compound; space group; theory; magnetic moment [μB/atom]
Sc2Ge5; Pmm2; DFT (r2SCAN); 0.00